* Ti3Co3Si2Ge [P-6]: CHGNet 0.3.0 (machine-learned potential) volume 13.3 Å³/atom